Compound; Symmetry; Method; Shear modulus of elasticity [GPa]; Young's modulus [GPa]
tetragonal Cu4S4Zr; I-42m, No. 121; r2SCAN; 36; 93
orthorhombic ordered GaAs0.25P0.75; Amm2, No. 38; r2SCAN+rVV10; 55; 136
orthorhombic AsCoNb; Pnma, No. 62; PBEsol; 91; 241
orthorhombic BeHf4O32Sr23; Cmmm, No. 65; r2SCAN; 55; 137